First-principles data

Q: What does rev-vdW-DF2 give for monoclinic NbV3O10 [Pm]?
A: The volume is 11.8 Å³ per atom.